Computed values

MnCo2Ga5 (R-3m)
functional: DFT-r2SCAN
bulk modulus: 100 GPa

ZnAlAsTe (R3m)
functional: DFT-r2SCAN
magnetization M: 0.00 μB per atom